Within rev-vdW-DF2, cyclo-CH(O)CHCH2CH2CHCH adsorbed on Ir(211) is found to have a shortest bond from adsorbate O to surface Ir of 2.00 Å, a shortest bond from adsorbate C to surface Ir of 2.10 Å, a O-C bond length within the adsorbate of 1.42 Å and a longest C-C bond length within the adsorbate of 1.54 Å.